Relaxed structures from a DFT study of these cases:
- an O vacancy with added S near the interface of amorphous SiO2 on amorphous InGaZnO4
- an O vacancy near the interface of amorphous SiO2 on amorphous InGaZnO4

They can include metastable forms and reference structures, such as a clean host or a free molecule. Learned potentials proposed many of the starting structures, and made any amorphous part.

A periodic cell (Ga20In20O149SSi35Zn20, charge +2, net moment 2 μB), relaxed in r2SCAN:
245
Lattice="11 0 0 0 11 0 0 0 26.3236" pbc="T T T"
O 6.915 4.551 0.038
Si 9.322 10.093 0.095
O 7.625 10.004 0.207
O 4.655 10.303 0.311
O 6.732 1.916 0.411
O 9.807 0.549 0.458
Zn 8.881 2.143 0.468
Zn 0.495 5.803 0.507
O 1.57 7.492 0.528
O 4.652 3.783 0.566
Ga 6.28 0.184 0.74
O 2.083 2.554 0.686
O 1.97 10.422 0.8
In 5.455 5.823 0.943
O 9.602 6.022 0.994
O 6.734 7.467 1.152
O 10.018 9.053 1.158
Zn 3.029 3.924 1.886
In 8.713 7.564 1.948
Ga 0.883 8.804 1.858
In 1.818 1.058 2.132
O 9.172 3.221 2.055
O 1.111 4.815 2.188
Zn 4.538 9.485 2.509
O 6.09 10.946 2.545
O 4.335 5.461 2.687
Ga 10.722 3.72 2.846
O 2.572 8.522 2.841
O 10.854 7.577 3.125
Zn 7.884 2.542 3.22
O 6.057 2.963 3.192
O 0.672 10.359 3.16
O 3.18 2.56 3.3
O 3.463 10.976 3.252
O 0.553 2.173 3.462
Zn 3.611 7.057 3.638
O 8.146 8.634 3.681
Ga 5.601 4.622 3.825
Zn 0.81 6.032 3.816
In 4.968 1.319 3.86
O 7.061 5.77 3.883
Zn 7.413 10.39 3.895
O 5.047 8.338 4.076
Ga 2.219 9.925 4.148
O 8.534 0.988 4.233
O 10.261 4.72 4.417
In 10.647 0.659 4.641
Zn 6.708 7.54 4.714
O 2.381 6.287 4.928
In 9.899 8.269 4.86
Ga 2.412 2.27 4.977
O 6.048 10.803 5.293
O 1.739 0.577 5.411
In 8.376 5.189 5.434
O 4.789 4.734 5.465
O 4.154 1.916 5.726
O 7.239 3.44 5.652
O 2.671 9.098 5.72
O 10.435 9.954 5.834
Zn 4.864 9.235 5.926
O 1.793 3.692 5.964
O 8.407 7.235 6.041
Zn 10.891 3.868 6.171
Ga 3.092 5.012 6.214
O 0.167 7.105 6.153
In 8.143 1.701 6.27
O 10.249 2.033 6.253
Ga 1.922 7.588 6.48
Ga 5.616 3.715 6.828
O 5.946 7.78 6.801
Ga 4.502 1.01 7.314
O 9.503 4.902 7.265
In 2.018 10.56 7.317
O 3.083 6.471 7.413
S 7.608 10.566 7.381
O 5.998 2.011 7.617
O 4.27 10.205 7.58
Ga 10.176 6.654 7.652
Ga 7.507 8.219 7.714
Zn 10.01 9.843 7.724
O 3.886 4.025 7.752
O 6.574 5.022 7.811
Zn 5.133 6.469 8.069
O 1.558 8.654 8.188
O 2.91 1.314 8.291
Zn 10.52 1.804 8.276
O 8.569 2.306 8.341
O 0.302 0.062 8.448
O 9.296 8.121 8.389
Ga 2.603 3.089 8.662
Ga 7.948 4.08 8.675
O 0.742 3.272 8.837
O 0.465 6.12 8.861
Ga 6.895 1.382 9.213
In 2.297 7.028 9.459
O 4.391 7.541 9.53
O 6.915 8.687 9.485
Ga 10.835 4.639 9.721
In 4.898 9.517 9.669
O 8.992 4.922 9.945
O 5.314 0.541 9.977
O 6.837 3.127 9.978
Zn 0.964 9.645 10.026
O 3.39 3.036 10.406
O 7.706 0.488 10.693
Zn 5.18 3.873 10.66
O 3.262 5.665 10.745
O 2.909 10.049 10.655
O 6.149 5.673 10.781
In 8.426 9.206 10.831
O 10.252 10.237 10.763
In 3.239 1.033 10.974
O 1.358 8.021 11.167
Ga 7.917 5.688 11.339
O 9.75 2.349 11.365
O 0.497 4.866 11.409
Ga 4.713 6.651 11.39
Zn 2.348 4.222 11.609
O 8.911 7.19 11.692
Ga 10.619 0.763 11.793
O 1.313 1.488 11.892
In 7.758 2.452 11.87
O 4.782 8.421 12.058
O 5.686 2.505 12.282
In 0.255 6.808 12.46
Zn 10.42 3.77 12.614
O 7.774 4.433 12.685
In 2.742 8.878 12.764
O 7.599 9.39 12.765
O 3.624 1.083 13.068
O 4.591 5.583 13.149
O 2.239 6.801 13.443
O 9.958 10.959 13.371
Si 5.135 1.5 13.513
O 2.439 4.096 13.53
Ga 5.792 9.143 13.517
O 5.98 0.106 13.551
Zn 8.544 7.84 13.607
O 10.221 5.451 13.668
O 10.432 8.323 13.692
Zn 7.962 0.05 13.78
O 1.396 10.112 13.758
In 1.879 1.962 13.969
O 8.22 1.966 14.024
In 6.073 4.198 14.014
Si 3.14 5.532 13.969
O 10.829 2.599 14.083
Si 10.864 9.819 14.15
O 6.705 7.748 14.46
O 4.126 9.185 14.503
O 5.22 2.481 14.762
Si 9.47 2.466 14.976
Si 9.777 5.386 15.225
O 9.084 3.952 15.514
O 3.436 5.614 15.546
O 8.697 6.6 15.468
O 6.385 5.309 15.628
Si 7.051 6.733 15.705
O 10.361 9.964 15.695
O 2.138 1.971 15.937
O 0.087 5.595 16.123
Si 4.094 9.659 16.081
O 9.765 1.483 16.21
O 5.413 10.58 16.245
O 2.77 10.475 16.483
O 7.912 10.729 16.469
Si 9.521 10.949 16.668
Si 2.49 0.962 17.118
O 4.424 3.704 17.07
Si 3.621 5.086 17.072
O 6.705 7.412 17.119
O 4.271 8.43 17.099
Si 6.524 0.155 17.254
O 6.334 1.754 17.415
Si 0.604 5.476 17.644
O 2.123 4.927 17.687
Si 5.29 7.481 17.922
O 3.804 1.376 17.992
Si 4.977 2.49 17.958
O 4.498 6.083 18.006
O 1.276 0.894 18.178
O 9.948 10.708 18.191
O 0.548 6.975 18.263
O 10.599 4.51 18.466
O 6.455 10.494 18.731
Si 10.945 0.682 19.037
O 10.095 2.039 19.261
O 5.342 3.059 19.436
O 5.729 8.058 19.377
O 2.57 8.09 19.591
Si 10.357 3.547 19.74
Si 1.115 7.38 19.71
Si 5.84 9.597 19.925
O 4.304 9.951 20.318
O 3.136 4.079 20.439
O 0.317 0.038 20.459
O 0.131 8.409 20.477
O 9.108 4.087 20.644
O 1.282 6.034 20.582
O 0.673 3.503 20.669
Si 4.71 3.856 20.673
O 5.33 5.346 20.879
Si 3.305 8.802 20.855
Si 1.764 4.591 21.092
Si 0.599 9.718 21.327
O 6.667 9.779 21.297
O 4.032 7.632 21.729
O 2.16 9.536 21.729
O 4.934 3.015 22.038
Si 5.024 6.403 22.064
Si 8.812 3.959 22.224
O 7.532 3.026 22.503
O 6.46 7.008 22.459
O 1.914 4.729 22.696
O 10.803 9.84 22.711
O 8.894 8.047 22.834
Si 6.712 10.381 22.816
O 6.042 0.848 22.91
O 10.164 3.432 22.941
Si 6.099 2.447 22.991
O 8.533 5.407 22.958
O 8.296 10.608 23.121
Si 7.865 6.871 23.193
O 4.387 5.557 23.326
Si 9.415 9.485 23.398
Si 2.942 5.045 23.885
O 6.035 9.43 23.927
O 5.799 2.931 24.519
Si 10.579 3.442 24.503
O 0.735 2.337 24.753
O 2.989 3.667 24.763
O 2.409 6.31 24.776
O 7.618 6.896 24.817
O 9.668 9.424 24.991
O 10.918 4.919 25.137
O 2.867 9.079 25.111
O 2.994 0.907 25.18
O 9.129 3.181 25.239
Si 2.229 2.365 25.393
In 8.736 5.266 25.635
In 6.277 8.41 25.637
Si 2.788 7.562 25.733
Si 3.106 10.461 25.95
Si 5.959 3.239 26.088
O 4.346 7.304 26.238

A periodic cell (Ga20In20O149SSi35Zn20, charge +4), relaxed in r2SCAN:
245
Lattice="11 0 0 0 11 0 0 0 26.3236" pbc="T T T"
O 6.874 4.46 0.088
O 7.737 9.937 0.147
Si 9.406 9.972 0.054
Zn 8.815 1.956 0.217
O 6.76 1.791 0.284
O 4.542 10.248 0.377
O 9.938 0.45 0.519
Zn 0.597 5.673 0.481
Ga 6.254 0.034 0.551
O 1.667 7.338 0.591
O 1.964 2.361 0.72
O 4.673 3.561 0.722
O 1.816 10.249 0.75
In 5.439 5.731 1.016
O 9.72 5.883 1.127
O 6.824 7.324 1.079
O 10.093 8.937 1.109
In 0.78 0.839 1.614
O 9.258 3.176 1.716
In 8.778 7.471 1.93
Ga 0.953 8.647 1.868
Zn 2.949 3.586 1.991
O 1.166 4.702 2.202
Zn 4.516 9.562 2.439
O 6.165 10.924 2.365
O 4.311 5.478 2.719
Ga 10.679 3.691 2.762
O 2.623 8.584 2.816
Zn 8.008 2.468 2.865
O 0.446 2.084 3.248
O 10.893 7.539 3.173
O 0.592 10.308 3.197
O 3.571 0.062 3.322
O 6.386 2.906 3.645
O 8.16 8.514 3.62
Zn 7.53 10.306 3.597
O 3.668 2.903 3.733
Zn 3.629 7.117 3.662
In 5.145 1.25 3.807
Zn 0.797 5.938 3.766
O 8.671 0.926 3.907
Ga 5.38 4.466 3.872
O 6.931 5.607 3.984
O 5.063 8.434 4.041
Ga 2.257 10.056 4.045
O 10.201 4.603 4.385
Zn 6.652 7.457 4.63
In 10.729 0.673 4.693
O 2.318 6.327 4.9
In 9.879 8.237 4.89
O 6.336 10.993 5.074
Ga 2.846 2.29 5.284
O 1.849 0.746 5.438
O 4.717 4.86 5.549
In 8.278 5.085 5.465
O 2.419 9.178 5.647
In 7.846 1.428 5.804
Zn 5.129 9.512 5.779
O 10.034 10.016 5.894
O 8.348 7.182 5.996
O 1.855 3.649 6.093
Zn 10.87 3.756 6.147
O 9.981 1.987 6.164
O 4.639 2.085 6.233
Ga 3.004 5.109 6.212
O 0.081 7.05 6.254
O 7.274 3.353 6.418
Ga 1.829 7.637 6.416
O 5.969 7.947 6.654
Ga 5.466 3.817 6.911
O 9.434 4.816 7.237
In 2.213 10.589 7.277
O 2.99 6.544 7.391
O 4.338 10.193 7.456
O 6.871 0.695 7.556
Ga 7.551 8.011 7.591
Ga 4.822 0.964 7.802
O 6.462 5.302 7.766
Ga 10.228 6.442 7.806
Zn 10.433 9.531 7.758
Zn 5.039 6.713 7.897
O 3.858 4.15 7.952
Zn 10.609 1.698 8.062
O 1.417 8.636 8.145
O 2.984 1.339 8.245
O 0.47 0.053 8.346
Ga 7.807 4.005 8.415
O 9.291 8.007 8.396
O 8.709 2.137 8.525
Ga 2.459 3.054 8.577
O 0.63 3.269 8.623
S 7.939 0.743 8.769
O 0.364 5.912 9.125
O 6.957 8.931 9.158
O 6.277 3.129 9.29
In 2.196 6.977 9.444
O 4.294 7.599 9.459
O 5.136 0.581 9.687
In 4.888 9.504 9.664
Zn 4.825 4.373 9.836
O 8.827 4.677 9.877
Ga 10.738 4.236 10.013
Zn 1.079 9.72 10.018
O 3.125 3.073 10.338
Ga 6.464 1.683 10.495
In 8.536 8.974 10.55
O 10.218 10.212 10.505
O 6.12 5.852 10.601
O 2.949 10.101 10.649
O 3.373 5.653 10.665
O 10.23 2.554 10.946
In 3.276 1.118 11.002
Ga 7.835 5.65 11.138
O 1.371 8.067 11.117
Ga 10.58 0.78 11.447
Ga 4.727 6.742 11.386
O 7.928 1.317 11.522
O 8.952 7.08 11.516
Zn 2.414 4.29 11.627
O 0.519 4.858 11.607
O 1.323 1.169 11.895
O 5.241 2.046 11.868
O 4.791 8.522 11.986
In 0.182 6.849 12.323
In 8.848 2.978 12.398
O 7.525 9.388 12.357
O 7.599 4.568 12.623
In 2.765 9.037 12.742
O 9.945 0.061 13.12
Zn 7.932 0.25 13.181
O 3.566 0.696 13.174
O 4.629 5.821 13.15
Zn 8.46 7.913 13.346
Si 5.056 1.358 13.369
O 2.231 7.034 13.423
O 10.307 8.398 13.461
Ga 5.823 9.184 13.467
O 6.033 0.069 13.595
O 2.483 4.402 13.575
Zn 0.601 4.236 13.694
O 10.216 5.596 13.814
O 1.267 10.096 13.863
In 1.665 1.219 13.985
In 6.009 4.312 14.008
Si 3.192 5.842 13.983
Si 10.662 9.868 14.008
O 10.732 2.598 14.054
O 8.219 2.088 14.22
O 5.188 2.539 14.422
O 6.858 7.887 14.404
O 4.185 9.172 14.522
Si 9.473 2.531 15.161
Si 9.78 5.528 15.389
O 6.453 5.468 15.544
O 10.058 10.004 15.495
O 3.492 5.891 15.556
O 2.083 2.073 15.738
O 9.178 4.043 15.673
O 8.748 6.727 15.703
Si 7.108 6.892 15.715
Si 4.123 9.741 16.079
O 0.188 5.621 16.166
O 9.825 1.486 16.314
O 5.448 10.629 16.322
O 2.813 10.657 16.313
Si 9.496 10.935 16.706
O 7.913 10.764 16.834
O 4.58 3.873 16.872
Si 2.522 1.136 16.979
Si 3.708 5.217 17.026
O 6.604 7.616 17.049
O 4.15 8.566 17.182
Si 6.48 0.246 17.4
O 6.358 1.866 17.402
O 2.241 4.894 17.64
Si 0.705 5.392 17.686
O 3.815 1.606 17.828
Si 5.023 2.675 17.859
Si 5.24 7.628 17.936
O 4.535 6.184 18.024
O 1.352 1.069 18.065
O 10.23 10.556 18.078
O 10.745 4.316 18.415
O 0.586 6.839 18.392
O 6.23 10.711 18.916
Si 0.116 0.6 18.954
O 10.156 1.86 19.284
O 5.302 3.275 19.338
O 5.712 8.174 19.389
Si 10.45 3.382 19.705
O 2.555 7.912 19.799
Si 1.063 7.268 19.862
Si 5.719 9.673 20.042
O 0.654 10.927 20.302
O 9.163 3.931 20.541
O 3.175 4.293 20.5
O 0.073 8.361 20.523
O 4.175 9.904 20.486
O 0.769 3.364 20.646
Si 4.741 3.971 20.666
O 1.095 5.95 20.796
O 5.457 5.402 20.996
Si 3.256 8.696 21.038
Si 1.739 4.524 21.171
Si 0.606 9.682 21.308
O 6.559 9.77 21.428
O 4.07 7.598 21.92
O 2.074 9.357 21.922
O 4.959 3.01 21.955
Si 8.832 3.925 22.115
Si 5.058 6.368 22.227
O 7.539 3.033 22.497
O 10.651 10.044 22.538
O 8.583 5.437 22.669
O 1.898 4.519 22.786
O 6.427 7.004 22.81
O 8.879 8.092 22.83
O 10.188 3.434 22.868
Si 6.626 10.401 22.93
O 5.987 0.879 22.975
Si 6.089 2.478 22.967
Si 7.98 6.814 23.198
O 8.203 10.614 23.268
O 4.371 5.428 23.393
Si 9.393 9.541 23.357
Si 2.932 4.913 23.941
O 5.951 9.539 24.134
Si 10.571 3.389 24.426
O 5.753 2.978 24.497
O 0.696 2.257 24.742
O 2.38 6.188 24.808
O 7.91 6.766 24.848
O 2.984 3.568 24.883
O 9.839 9.473 24.922
O 9.089 3.093 25.101
O 2.864 8.951 25.128
O 2.903 0.784 25.187
O 10.894 4.816 25.17
Si 2.183 2.255 25.414
In 6.379 8.162 25.526
Si 2.835 7.435 25.737
In 8.773 5.097 25.826
Si 3.031 10.346 25.962
Si 5.924 3.151 26.084
O 4.413 7.16 26.169

A periodic cell (Ga20In20O149SSi35Zn20, charge +2), relaxed in r2SCAN:
245
Lattice="11 0 0 0 11 0 0 0 26.3236" pbc="T T T"
Si 9.349 10.083 0.126
O 7.655 9.943 0.275
O 4.713 10.232 0.296
O 6.742 1.849 0.415
Zn 8.879 2.13 0.512
Zn 0.534 5.714 0.474
O 1.601 7.421 0.528
O 9.792 0.526 0.586
O 4.681 3.708 0.568
O 2.134 2.481 0.708
Ga 6.293 0.126 0.783
O 2.024 10.375 0.831
In 5.463 5.742 0.923
O 9.635 5.962 0.876
O 6.683 7.422 1.149
O 10.086 9.003 1.118
In 8.728 7.496 1.758
Zn 3.012 3.841 1.926
Ga 0.93 8.713 1.859
O 9.114 3.301 2.03
In 1.842 0.99 2.174
O 1.1 4.723 2.168
O 4.267 5.369 2.643
Zn 4.632 9.357 2.647
O 6.139 10.841 2.615
Ga 10.714 3.617 2.817
O 2.661 8.448 2.827
O 10.93 7.487 3.078
Zn 7.862 2.609 3.242
O 5.996 2.846 3.164
O 0.7 10.238 3.199
O 3.528 10.889 3.286
O 0.485 2.048 3.373
O 3.151 2.491 3.418
O 8.197 8.585 3.431
Zn 7.824 10.426 3.505
Zn 3.58 6.934 3.646
O 7.008 5.577 3.727
Ga 5.51 4.508 3.776
Zn 0.784 5.913 3.807
In 4.995 1.218 3.927
O 8.62 1.047 4.098
Ga 2.262 9.828 4.138
O 5.062 8.153 4.188
O 10.319 4.555 4.444
Zn 6.808 7.441 4.479
In 10.669 0.607 4.667
In 9.869 8.204 4.74
O 2.352 6.152 4.94
Ga 2.544 2.185 5.155
In 8.357 5.041 5.302
O 1.764 0.501 5.404
O 4.752 4.595 5.447
O 7.244 3.267 5.593
O 5.826 10.623 5.646
O 8.356 7.072 5.685
O 2.638 8.962 5.706
O 4.294 1.847 5.841
O 10.203 9.906 5.838
S 7.39 10.271 6.025
O 0.053 7.027 6.089
Zn 4.7 8.888 6.103
O 1.872 3.565 6.22
Zn 10.899 3.755 6.25
O 10.258 1.913 6.327
Ga 3.147 4.988 6.289
In 8.17 1.608 6.415
Ga 1.804 7.461 6.439
Ga 5.62 3.534 6.762
O 5.964 7.73 7.066
O 9.408 4.799 7.202
In 2.029 10.492 7.307
O 2.935 6.403 7.447
Ga 4.541 0.883 7.55
O 6.143 1.807 7.632
Ga 10.013 6.545 7.567
O 6.562 4.886 7.723
Ga 7.397 8.617 7.749
Zn 10.439 9.425 7.73
O 4.143 10.072 7.673
O 3.989 3.938 7.886
O 1.351 8.587 8.047
O 2.787 1.306 8.082
O 9.126 8.081 8.183
Zn 10.455 1.668 8.402
O 8.552 2.245 8.449
Ga 2.42 3.036 8.469
Zn 5.538 6.488 8.486
O 0.315 10.964 8.492
Ga 7.931 4.034 8.644
O 0.584 3.264 8.773
O 0.332 6.121 8.81
In 2.223 6.995 9.409
O 6.908 9.33 9.397
Ga 6.678 1.489 9.483
O 4.261 7.658 9.557
O 4.963 0.71 9.725
Ga 10.766 4.635 9.735
In 4.762 9.614 9.796
O 6.61 3.316 9.948
Zn 4.816 4.106 9.895
O 8.93 4.962 9.897
Zn 0.927 9.787 10.184
O 3.129 3.032 10.253
O 6.247 6.169 10.449
O 3.458 5.554 10.573
O 7.653 0.749 10.833
O 2.814 10.155 10.787
In 8.324 9.693 10.911
O 10.263 10.445 10.872
In 3.167 1.153 11.061
O 1.341 8.04 11.069
Ga 7.904 5.883 11.225
O 9.758 2.601 11.417
O 0.528 5.006 11.362
Ga 4.722 6.749 11.365
Zn 2.348 4.27 11.547
O 8.933 7.354 11.63
Ga 10.555 0.987 11.892
In 7.724 2.663 11.87
O 1.27 1.657 11.99
O 4.768 8.555 12.036
O 5.674 2.503 12.336
In 0.125 6.951 12.37
O 7.581 4.67 12.571
Zn 10.539 3.902 12.667
In 2.705 8.966 12.788
O 7.562 9.529 12.827
O 3.59 1.121 13.125
O 4.549 5.756 13.079
O 9.896 0.106 13.437
O 2.179 6.901 13.38
O 2.437 4.202 13.471
Zn 8.492 7.932 13.543
Si 5.104 1.565 13.567
Ga 5.752 9.234 13.551
O 5.928 0.165 13.702
O 10.188 5.566 13.654
O 10.379 8.441 13.679
O 1.342 10.205 13.736
Zn 7.897 0.218 13.858
In 5.955 4.269 13.923
Si 3.099 5.654 13.912
In 1.885 2.08 14.034
O 8.197 2.143 14.026
O 10.83 2.714 14.15
Si 10.814 9.93 14.153
O 6.641 7.776 14.375
O 4.071 9.225 14.523
O 5.113 2.585 14.79
Si 9.444 2.592 15.003
Si 9.742 5.512 15.216
O 8.644 6.708 15.44
O 9.075 4.078 15.544
O 3.421 5.67 15.49
O 6.355 5.346 15.552
Si 6.99 6.784 15.635
O 10.364 10.06 15.714
O 2.093 2.083 16.003
O 0.044 5.734 16.125
Si 4.031 9.709 16.1
O 9.701 1.58 16.228
O 5.379 10.576 16.296
O 7.886 10.788 16.441
O 2.729 10.571 16.47
Si 9.493 0.035 16.668
Si 3.59 5.127 17.022
O 6.606 7.488 17.028
O 4.397 3.752 17.061
O 4.152 8.475 17.119
Si 2.458 1.039 17.151
Si 6.506 0.186 17.259
O 6.304 1.784 17.392
O 2.089 4.961 17.623
Si 0.58 5.537 17.631
Si 4.963 2.541 17.943
Si 5.223 7.529 17.882
O 3.782 1.434 18.017
O 4.454 6.121 17.969
O 1.249 0.941 18.214
O 9.901 10.78 18.195
O 0.572 7.013 18.299
O 10.581 4.561 18.456
O 6.481 10.536 18.744
Si 10.907 0.728 19.058
O 10.059 2.088 19.281
O 5.711 8.086 19.329
O 5.37 3.111 19.41
O 2.609 8.098 19.634
Si 10.346 3.6 19.734
Si 1.151 7.396 19.744
Si 5.858 9.607 19.91
O 4.334 9.981 20.335
O 3.144 4.07 20.406
O 0.277 0.061 20.472
O 0.165 8.428 20.503
O 0.676 3.526 20.64
O 1.317 6.05 20.616
Si 4.72 3.882 20.654
O 9.125 4.154 20.673
O 5.304 5.385 20.87
Si 3.337 8.837 20.885
Si 1.784 4.586 21.08
O 6.698 9.721 21.282
Si 0.616 9.751 21.336
O 2.183 9.595 21.728
O 4.074 7.681 21.779
O 4.958 3.036 22.016
Si 5.033 6.415 22.085
Si 8.841 3.953 22.248
O 7.545 3.039 22.51
O 6.495 6.964 22.481
O 1.944 4.663 22.686
O 10.833 9.846 22.728
O 6.058 0.832 22.813
Si 6.736 10.365 22.783
O 10.186 3.373 22.935
O 8.921 8.043 22.869
Si 6.11 2.426 22.958
O 8.579 5.387 23.052
O 8.319 10.614 23.076
Si 7.891 6.871 23.237
O 4.392 5.548 23.333
Si 9.433 9.502 23.397
Si 2.951 5.006 23.883
O 6.08 9.436 23.925
O 5.798 2.837 24.505
Si 10.62 3.342 24.495
O 2.39 6.276 24.749
O 0.783 2.245 24.756
O 3.003 3.635 24.779
O 7.635 6.901 24.855
O 9.678 9.496 24.989
O 10.966 4.816 25.118
O 2.89 9.036 25.126
O 3.05 0.858 25.201
O 9.168 3.072 25.226
Si 2.274 2.31 25.41
In 8.753 5.171 25.542
In 6.233 8.39 25.636
Si 2.801 7.507 25.72
Si 3.151 10.412 25.971
Si 5.974 3.166 26.069
O 4.358 7.22 26.192
O 6.93 4.487 26.297

A periodic cell (Ga20In20O149SSi35Zn20, charge +1, net moment 1 μB), relaxed in r2SCAN:
245
Lattice="11 0 0 0 11 0 0 0 26.3236" pbc="T T T"
Si 9.352 10.069 0.094
O 4.771 10.287 0.109
O 7.659 9.971 0.185
O 9.827 0.534 0.424
O 6.767 1.887 0.403
Zn 8.89 2.123 0.502
Zn 0.487 5.776 0.54
O 1.572 7.47 0.518
O 4.681 3.732 0.569
Ga 6.315 0.153 0.738
O 2.16 2.506 0.718
O 2.103 10.419 0.811
In 5.449 5.792 0.925
O 9.586 6.026 0.961
O 6.679 7.471 1.149
O 10.039 9.036 1.169
Zn 3.041 3.86 1.94
In 8.677 7.56 1.894
Ga 0.916 8.723 1.895
O 9.114 3.229 2.072
In 1.901 0.998 2.18
O 1.098 4.741 2.179
O 6.116 10.834 2.52
O 4.311 5.376 2.655
Zn 4.688 9.381 2.721
Ga 10.726 3.608 2.815
O 2.655 8.445 2.844
O 10.913 7.501 3.102
O 6.033 2.843 3.174
O 0.739 10.272 3.154
Zn 7.885 2.466 3.276
O 3.536 10.898 3.299
O 0.493 2.035 3.36
O 3.192 2.505 3.416
O 8.169 8.567 3.647
Zn 3.627 6.953 3.658
Ga 5.574 4.515 3.782
O 7.04 5.639 3.815
Zn 0.793 5.931 3.84
Zn 7.453 10.332 3.92
In 5.022 1.218 3.979
Ga 2.265 9.834 4.15
O 8.578 0.93 4.236
O 5.109 8.135 4.189
O 10.327 4.557 4.427
In 10.685 0.581 4.657
Zn 6.813 7.407 4.78
In 9.916 8.203 4.82
O 2.386 6.181 4.929
Ga 2.574 2.22 5.146
O 5.961 10.68 5.225
In 8.398 4.99 5.308
O 1.814 0.552 5.405
O 4.779 4.628 5.434
O 7.243 3.266 5.592
O 2.724 9.006 5.712
O 10.76 9.791 5.804
O 4.294 1.902 5.924
O 8.523 6.983 5.871
Zn 4.892 9.133 5.993
O 1.838 3.607 6.111
O 0.166 6.977 6.101
Zn 10.912 3.725 6.206
Ga 3.132 4.975 6.244
O 10.275 1.894 6.309
In 8.154 1.597 6.39
Ga 1.898 7.511 6.439
S 7.954 10.166 6.591
Ga 5.59 3.519 6.761
O 6.036 7.721 6.942
O 9.451 4.72 7.234
In 2.047 10.513 7.269
O 3.091 6.444 7.414
Ga 10.041 6.508 7.514
O 6.182 1.82 7.632
O 4.225 10.12 7.618
Ga 4.553 0.939 7.662
O 6.538 4.866 7.74
Zn 10.37 9.457 7.709
O 3.932 3.988 7.8
Ga 7.434 8.399 7.926
Zn 5.174 6.368 8.122
O 1.442 8.598 8.096
O 2.808 1.308 8.282
O 9.226 7.992 8.326
Zn 10.52 1.684 8.353
O 8.599 2.213 8.43
O 0.335 10.954 8.475
Ga 2.536 3.097 8.605
Ga 7.955 4.023 8.624
O 0.399 6.072 8.758
O 0.685 3.232 8.873
Ga 6.85 1.408 9.415
In 2.224 7.011 9.406
O 4.357 7.571 9.512
O 6.896 9.012 9.583
O 5.08 0.66 9.703
Ga 10.779 4.638 9.707
In 4.805 9.555 9.753
O 8.938 4.967 9.892
O 6.807 3.192 9.986
Zn 0.956 9.739 10.093
O 3.329 3.097 10.371
Zn 5.123 3.945 10.561
O 3.229 5.703 10.721
O 6.112 5.761 10.699
O 2.868 10.104 10.732
O 7.705 0.607 10.825
O 10.292 10.335 10.866
In 3.168 1.114 10.958
In 8.369 9.545 10.972
O 1.332 8.051 11.107
Ga 7.884 5.763 11.278
Ga 4.669 6.715 11.348
O 9.77 2.518 11.407
O 0.457 4.974 11.381
Zn 2.288 4.27 11.575
O 8.853 7.28 11.681
Ga 10.573 0.902 11.831
O 1.283 1.599 11.914
In 7.763 2.517 11.89
O 4.766 8.497 12.036
O 5.652 2.56 12.258
In 0.16 6.908 12.393
Zn 10.437 3.879 12.651
O 7.713 4.532 12.654
In 2.698 8.927 12.753
O 7.584 9.474 12.91
O 3.583 1.145 13.05
O 4.544 5.671 13.12
O 9.914 0.074 13.414
O 2.181 6.873 13.426
Si 5.091 1.572 13.489
O 2.396 4.17 13.505
Ga 5.755 9.197 13.531
O 5.921 0.174 13.575
Zn 8.496 7.855 13.596
O 10.201 5.546 13.682
O 10.383 8.41 13.674
O 1.358 10.177 13.735
Zn 7.896 0.155 13.9
Si 3.091 5.608 13.937
In 1.865 2.044 13.974
In 6.018 4.271 13.954
O 8.191 2.071 14.064
O 10.82 2.69 14.127
Si 10.825 9.901 14.133
O 6.611 7.727 14.419
O 4.082 9.222 14.499
O 5.157 2.563 14.733
Si 9.454 2.554 15.002
Si 9.75 5.473 15.234
O 9.078 4.038 15.549
O 3.404 5.653 15.519
O 8.649 6.673 15.46
O 6.37 5.309 15.619
Si 6.993 6.753 15.675
O 10.369 10.033 15.7
O 2.112 2.027 15.948
O 0.047 5.692 16.148
Si 4.054 9.694 16.074
O 9.738 1.557 16.235
O 5.395 10.585 16.238
O 7.899 10.783 16.416
O 2.744 10.528 16.477
Si 9.511 0.011 16.656
Si 3.59 5.112 17.04
Si 2.463 1.01 17.12
O 4.403 3.737 17.061
O 6.644 7.45 17.081
O 4.209 8.467 17.099
Si 6.51 0.179 17.227
O 6.308 1.776 17.38
O 2.094 4.93 17.657
Si 0.587 5.513 17.651
Si 4.963 2.521 17.939
Si 5.24 7.514 17.9
O 3.783 1.413 17.993
O 4.451 6.115 17.984
O 1.249 0.927 18.182
O 9.905 10.758 18.188
O 0.585 7.003 18.292
O 10.581 4.553 18.483
O 6.471 10.513 18.701
Si 10.917 0.71 19.043
O 10.075 2.071 19.282
O 5.71 8.083 19.349
O 5.365 3.079 19.412
O 2.618 8.121 19.611
Si 1.175 7.389 19.733
Si 10.344 3.582 19.754
Si 5.87 9.614 19.904
O 4.349 9.989 20.341
O 3.135 3.996 20.425
O 0.293 0.037 20.451
O 0.18 8.402 20.506
O 1.371 6.034 20.581
O 0.666 3.523 20.669
Si 4.717 3.848 20.662
O 9.116 4.126 20.684
O 5.268 5.364 20.853
Si 3.345 8.842 20.876
Si 1.793 4.57 21.089
O 6.74 9.778 21.248
Si 0.621 9.734 21.332
O 2.19 9.594 21.721
O 4.066 7.672 21.756
O 4.983 3.014 22.021
Si 5.028 6.409 22.065
Si 8.839 3.96 22.268
O 6.499 6.955 22.412
O 7.565 3.015 22.525
O 1.948 4.695 22.689
O 10.831 9.833 22.716
O 8.917 8.029 22.837
Si 6.756 10.358 22.781
O 6.078 0.824 22.866
Si 6.128 2.422 22.986
O 10.194 3.421 22.966
O 8.553 5.395 23.035
O 8.334 10.594 23.115
Si 7.868 6.874 23.218
O 4.398 5.561 23.326
Si 9.444 9.466 23.407
O 6.083 9.363 23.844
Si 2.951 5.046 23.891
O 5.806 2.877 24.514
Si 10.606 3.427 24.535
O 2.391 6.328 24.73
O 0.769 2.334 24.793
O 3.002 3.683 24.789
O 7.591 6.918 24.828
O 9.713 9.395 24.991
O 3.025 0.909 25.144
O 10.939 4.91 25.148
O 2.87 9.071 25.089
O 9.157 3.161 25.263
Si 2.271 2.357 25.42
In 8.735 5.255 25.605
In 6.211 8.445 25.638
Si 2.78 7.558 25.715
Si 3.175 10.459 25.913
Si 5.983 3.202 26.084
O 4.332 7.266 26.203
O 6.916 4.538 26.317
